compound  symmetry  case  theory  workfunction [eV]
hexagonal Re3N (11-20)  #187  7.0 Å film  DFT-PBEsol  4.8